Calculated properties

Ca3HfZr2N6 (space group C2/m), (100) surface, 7.0 Å film by PBEsol => electron affinity (EA) 2.6 eV
B5P2AsSb2 (space group Imm2, No. 44), (010) facet, 6.8 Å film by HISS => electron affinity (EA) 4.4 eV
BiCoO3 (bismuth cobaltite) (space group Pnma, No. 62), (001) facet, 10.6 Å film by r2SCAN => electron affinity (EA) 4.1 eV
Bi2STeI2, sheet by vdW-DF-cx (remark: doubtful) => electron affinity (EA) 4.8 eV